[ωB97M-V/SMD//B3LYP-D4 with 12 explicit outer waters and a learned potential's vibrations] aqueous conversion of [Ru(C2H7NO)2(H2O)2]³⁺ (octahedral, doublet, ligand bound by 2 alcohol OH and 2 amine N, protonated at coordinated alcohol O ×2) to [Ru(C2H7NO)2(H2O)4]³⁺ (octahedral, doublet, ligand bound by 2 amine N, protonated at alcohol O ×2), balanced by liquid water; ligand, in any protonation state: ethanolamine (remark: not checked against measurements; unsure by about 10 kJ/mol; a structure keeps a stray imaginary mode): ΔG°(25 °C) = 38.0 kJ mol⁻¹
[r2SCAN-D4/SMD//B3LYP-D4 with no outer waters] the aqueous conversion of [TiO(C2O4)(OH)2]²⁻ (distorted square pyramidal, singlet, ligand bound by 2 carboxyl O) to [TiO(C2O4)(OH)2(H2O)]²⁻ (octahedral, singlet, ligand bound by 2 carboxyl O), balanced by liquid water; ligand, in any protonation state: oxalate (remark: not checked against measurements): ΔG°(25 °C) = 19.2 kJ mol⁻¹
[PBE0-D3(BJ)/SMD//B3LYP-D4 with no outer waters] aqueous conversion of [Fe(C2H6O7P2)(OH)(H2O)3] (octahedral, sextet, ligand bound by 2 phosphoryl O, protonated at alcohol O and phosphoryl O ×2) to [Fe(C2H6O7P2)(OH)(H2O)2] (octahedral, sextet, ligand bound by 1 alcohol OH and 2 phosphoryl O, protonated at coordinated alcohol O and phosphoryl O ×2), balanced by liquid water; ligand, in any protonation state: 1-hydroxyethane-1,1-diphosphonate (remark: not checked against measurements): ΔG°(25 °C) = 1.5 kJ mol⁻¹
[PBE0-D3(BJ)/SMD//B3LYP-D4 with no outer waters] aqueous conversion of [ZrF(OH)2(H2O)4]⁺ (pentagonal bipyramidal, singlet) to [ZrF(OH)2(H2O)5]⁺ (dodecahedral, singlet), water in the balanced reaction taken as liquid (remark: not checked against measurements): ΔG°(25 °C) = 26.7 kJ mol⁻¹
[ωB97M-V/SMD//B3LYP-D4 with no outer waters] aqueous conversion of [Sc(H3SiO4)(H2O)5]²⁺ (octahedral, singlet, ligand bound by 1 O, protonated at O ×3) to [Sc(H3SiO4)(H2O)6]²⁺ (capped trigonal prismatic, singlet, ligand bound by 1 O, protonated at O ×3), balanced by liquid water; ligand, in any protonation state: silicate (remark: not checked against measurements): ΔG°(25 °C) = 10.6 kJ mol⁻¹
[LC-ωPBE-D3(BJ)/SMD//B3LYP-D4 with no outer waters] the aqueous conversion of [Zn(C3H2O4)2(H2O)]²⁻ (trigonal bipyramidal, singlet, ligand bound by 4 carboxyl O) to [Zn(C3H2O4)2]²⁻ (tetrahedral, singlet, ligand bound by 4 carboxyl O), balanced by liquid water; ligand, in any protonation state: malonate (remark: not checked against measurements): ΔG°(25 °C) = -8.9 kJ mol⁻¹
[LC-ωPBE-D3(BJ)/SMD//B3LYP-D4 with no outer waters] aqueous conversion of [Te(C3H2O4)(OH)5]⁻ (octahedral, singlet, ligand bound by 1 carboxyl O) to [TeO(C3H2O4)(OH)3]⁻ (octahedral, singlet, ligand bound by 2 carboxyl O), balanced by liquid water; ligand, in any protonation state: malonate (remark: not checked against measurements): ΔG°(25 °C) = 8.3 kJ mol⁻¹
[ωB97M-V/SMD//B3LYP-D4 with no outer waters] aqueous conversion of [Bi(C6H4O2)(H2O)3]⁺ (roughly square pyramidal, singlet, ligand bound by 2 phenolic O) to [Bi(C6H4O2)(H2O)4]⁺ (octahedral, singlet, ligand bound by 2 phenolic O), balanced by liquid water; ligand, in any protonation state: catecholate (remark: not checked against measurements): ΔG°(25 °C) = 6.2 kJ mol⁻¹